monoclinic BiAu₂Ca₂Sb (space group #6) was studied in r²SCAN+rVV10, where its n(Au 5d) per atom summed over filled states equals 9.8, its centroid of the occupied Au 5d PDOS (E_F = 0) equals -5.44 eV, its n(Bi 6s) per atom summed over filled states equals 1.8, its centroid of the occupied Bi 6s PDOS (E_F = 0) equals -11.67 eV, its n(Bi 6p) per atom summed over filled states equals 4.2 and its centroid of the occupied Bi 6p PDOS (E_F = 0) equals -3.05 eV.

KNiIO6 (space group P312) was studied in r2SCAN meta-GGA, where its in-plane (ab) hole effective mass equals 5.0 m_0 and its effective mass of holes in the c direction equals 29 m_0.